Simulation summary

According to HSE, Y$_{3}$Au$_{3}$Sb$_{4}$ (space group I$\bar{4}$3d, #220) has a computed minimum direct band gap of 1.12 eV, a computed E$_{gap}$ with SO coupling of 0.90 eV, a ρ of 9.26 g/cm^3 and an energy above the convex hull of competing phases of -59 meV atom⁻¹. Measurements on it find a density of 9.35 g/cm³ (directly measured density). According to AMSET without the carriers' screening of phonons (r2SCAN's bands fitted to HSE06's, with spin-orbit coupling), Na$_{2}$PtO$_{2}$ (space group Immm, #71) has a hole mobility at 600 K (AMSET) of 1 cm² V⁻¹ s⁻¹, a (S²σ)_max for hole doping (AMSET, T = 600 K) of 5.4 μW/(cm K²), a p-type Seebeck coefficient S (10¹⁹ cm⁻³, 600 K, AMSET) of 640 μV/K, a peak p-type ZT at 600 K with an assumed lattice thermal conductivity of 0.30, an AMSET-calculated p-type mobility at 600 K along the axis with the second-highest mobility of 0.0 cm² V⁻¹ s⁻¹ and a Fröhlich scattering rate for holes in the pristine material at 600 K of 830.4 per ps. At the r²SCAN level, the (131) surface of Mn2CoAl2B2 (space group Cmmm) shows an E$_{surf}$ of 2.32 J/m2. At the r²SCAN level, KBaPO$_{4}$ (space group Pnma, #62) shows a computed electronic band gap of 5.91 eV. According to r2SCAN+rVV10, Ca3N (space group P-3m1) has an incompressibility of 33 GPa. According to Meep, on r2SCAN, La$_{5}$AlTe$_{4}$ (space group I4/m, #87) has a WGP extinction ratio at 365 nm of 14.5 dB and a WGP transmission T (λ = 365 nm) of 73 %. According to r2SCAN, from the Fermi surface, Pb$_{4}$As$_{3}$ (space group R$\bar{3}$m, #166) has a mean plasma energy ħω_p from r²SCAN of 4.23 eV. According to r2SCAN+rVV10, Cd$_{2}$SnGeAs$_{4}$ (space group I$\bar{4}$, #82) has a phonon mean-free-path at a normalised accumulated thermal conductivity of 0.5 at 300 K (Peierls–Boltzmann equation, r²SCAN) of 247.9 nm and a four-phonon (4ph) share of scattering among the phonons responsible for heat transport at 300 K from the Peierls–Boltzmann equation in r2SCAN of 16.6 %. According to Boltzmann equation in PET-OMat, on a structure that the potential relaxed and DFT didn't, Mn3Fe4P6O24 (space group P-1) (temperature: 300) has a proportion of lattice thermal conductivity due to interband phonon tunnelling at 300 K (Boltzmann transport, machine-learned interatomic potential) of 23.26 %, a four-phonon scattering fraction for heat-carrying phonons at 300 K (BTE, MLIP) of 8.7 %, a MFP below which phonons contribute 50% of κ$_{lat}$ at 300 K (ML potential, BTE) of 12.6 nm, a κ$_{lat}$ (a axis, 300 K, MLIP-BTE) of 2.32 W/m·K, a MLIP-BTE κ$_{l}$ ∥ b at 300 K of 2.02 W/m·K and a lattice thermal conductivity along the c axis at 300 K (BTE, MLIP) of 2.10 W/m·K. At the Boltzmann equation in the hybrid HSE06, with Mg's mass set to 112.4 level, chalcopyrite MgSiAs$_{2}$ (temperature: 300, mass of: Mg, mass: 112.4) shows an average lattice thermal conductivity at 300 K from the Boltzmann transport equation (HSE06, mass of one element changed) of 10.11 W/m·K, a largest eigenvalue of the κ$_{l}$ tensor at 300 K (Peierls–Boltzmann equation, HSE06, mass of one species rescaled) of 10.50 W/m·K, a smallest principal value of the HSE06 BTE lattice thermal conductivity tensor at 300 K with the mass of one element artificially altered of 9.35 W/m·K, a κ$_{L}$,max/κ$_{L}$,min at 300 K (HSE06 phonon BTE, mass of one element altered) of 1.12, an average isotopically pure lattice thermal conductivity at 300 K (BTE, HSE06, atomic mass of one element changed) of 10.56 W/m·K and an average fractional linewidth Γ/ω at T = 300 K from the HSE06 phonon BTE with a fictitious mass for one atomic species of 0.73 %. According to Boltzmann transport at a constant relaxation time (r2SCAN's bands fitted to HSE06's, with spin-orbit coupling), Li$_{2}$SrSiO$_{4}$ (space group P3$_{1}$21, #152) (temperature: 900, bands: hse06, doping: 19) has a CRTA Seebeck coefficient α at 900 K for 10¹⁹ cm⁻³ electron doping of -382 μV/K, a m*$_{cond}$ (10¹⁹ electrons/cm³, 900 K) of 0.70 m₀, a complexity factor at 900 K under 10¹⁹ cm⁻³ electron doping of 0.9, an n-type PF_max (900 K, τ = 10 fs) of 15.7 μW/(cm K²), a doping-optimised n-type power factor along the most favourable axis at 900 K for a 10 fs scattering time of 16.5 μW/(cm K²) and an n-type power factor anisotropy at 900 K (best-axis peak over worst-axis value at the same doping) of 1.2. According to r²SCAN, Ca$_{2}$RuO$_{4}$ (space group P2$_{1}$/c, #14) has a degree of cancellation of the positive thermal expansivity contribution by negative-γ phonon modes at T = 300 K (r2SCAN meta-GGA) of 38 %, a mean linear thermal expansion coefficient at 300 K within the full quasi-harmonic approximation (r2SCAN) of 4.4 10⁻⁶/K and a thermal expansion mismatch Δα (r2SCAN mean α$_{L}$ over 300–1000 K vs. 11 × 10⁻⁶/K) of 4.69 10⁻⁶/K. At the r²SCAN level, Sr$_{4}$Te$_{3}$ (space group R$\bar{3}$m, #166) shows a ρ$_{0λ}$ of 134.8 10⁻¹⁶ Ω m², a (ρλ)_min (best transport axis) of 99.9 10⁻¹⁶ Ω m², a resistivity scaling figure of merit ρ$_{0}$ × λ (worst axis) of 443.9 10⁻¹⁶ Ω m² and a spin polarization of the current (negative for minority spin) of 0.00 %. According to a calculation of the electrons' pair interaction (RPA screening on LDA's bands, with Morel-Anderson retardation), Y$_{4}$BiTe$_{3}$ (space group Pm$\bar{3}$m, #221) has an effective Coulomb repulsion μ* at a phonon energy scale of 25 meV of 0.10. According to r2SCAN+rVV10, Sr5Bi3O (space group Pnma) has an incompressibility of 34 GPa. According to r²SCAN, CaGdPd$_{2}$As$_{2}$ (space group Pmn2$_{1}$, #31) has a mean atomic volume of 19.7 Å³ per atom. According to r²SCAN, Hf$_{3}$AlC (space group Pm$\bar{3}$m, #221) has an elastic shear modulus of 81 GPa and an E of 207 GPa. According to r²SCAN, AgInSnS4 (space group Imma) has an incompressibility of 71 GPa. At the a model fitted to full electron-phonon transport (PBEsol, on bands fitted to HSE06's) level, chalcopyrite-type LiPN$_{2}$ shows an optimal orientation-averaged n-type S²σ from a model fitted to full e-ph matrix elements of 9.7 μW/(cm K²). According to r²SCAN, the (110) face of AgCdAlTe$_{3}$ (space group I$\bar{4}$2d, #122) has an E$_{surf}$ of 0.30 J/m2. According to Boltzmann equation in r2SCAN+rVV10, with Cd's mass set to 24.3, spinel Y2CdSe4 (space group Fd-3m) (temperature: 300, grain: 50, mass of: Cd, mass: 24.3) has an orientationally averaged lattice thermal conductivity κ$_{lat}$ with boundary scattering in 50 nm grains and the mass of one element changed (r²SCAN-BTE, T = 300 K) of 2.03 W/m·K. According to strained cells' stresses (r2SCAN+rVV10), ordered Ga$_{0.2}$Al$_{0.8}$Sb (space group I$\bar{4}$, #82) (temperature: 900, bands: hse06, carriers: holes, doping: 19) has a longitudinal (P-wave) modulus fed into AMSET of 101 GPa. According to r²SCAN, BaSrLaBiO$_{6}$ (space group P$\bar{1}$, #2) has a mean atomic volume of 16.5 Å³ per atom. At the r²SCAN level, Pb2O(SO4) (space group C2/m) shows a ΔH$_{f}$ of -1.52 eV per atom. Experiment gives it a formation enthalpy of -1157.4 kJ/mol (lanarkite, 298.15 K). At the r²SCAN level, Sc$_{2}$ZnN (space group P6$_{3}$/mmc, #194) shows a ρ of 4.46 g/cm^3, an energy above the convex hull of competing phases of 165 meV atom⁻¹, a cohesive energy of 4.71 eV per atom and an electronic density of states at the Fermi level N(E$_{F}$) of 0.60 per eV per atom. At the r2SCANh level, MgZn3Te4 (space group I-42m) shows a magnetic moment of 0.00 μB/atom. At the HSE level, CuZn$_{2}$AlSe$_{4}$ (space group I$\bar{4}$2m, #121) shows a computed minimum direct band gap of 2.24 eV. According to Boltzmann equation in PET-MAD, on a structure that the potential relaxed and DFT didn't, Sc$_{3}$Al$_{5}$O$_{12}$ (space group Ia$\bar{3}$d, #230) (temperature: 300) has a proportion of lattice thermal conductivity due to interband phonon tunnelling at 300 K (Boltzmann transport, machine-learned interatomic potential) of 27.00 %, a four-phonon scattering fraction for heat-carrying phonons at 300 K (BTE, MLIP) of 6.0 %, a MFP below which phonons contribute 50% of κ$_{lat}$ at 300 K (ML potential, BTE) of 41.2 nm, a κ$_{lat}$ (a axis, 300 K, MLIP-BTE) of 6.03 W/m·K, a MLIP-BTE κ$_{l}$ ∥ b at 300 K of 6.03 W/m·K and a lattice thermal conductivity along the c axis at 300 K (BTE, MLIP) of 6.03 W/m·K. According to r²SCAN, Mn$_{3}$Co$_{4}$Al (space group I4/mmm, #139) has an incompressibility of 202 GPa. At the r2SCAN+U level, CuTi2O2(PO4)2 (space group P21/c) shows an integrated molar absorption coefficient of the strongest IR line of 3501 km/mol per formula unit, a total IR intensity per unit volume of 114.41 km/mol per Å³, a fraction of the total IR intensity in the strongest line of 17 % and a maximum zone-center phonon frequency without the nonanalytic correction of 1160 1/cm. According to r²SCAN, Na$_{3}$LiGa$_{4}$Si$_{8}$O$_{24}$ (space group P2, #3) has a magnetic moment of 0.00 μB/atom. At the r²SCAN level, Ca$_{3}$CdTe$_{4}$ (space group P$\bar{4}$3m, #215) shows a mean atomic volume of 42.0 Å³ per atom.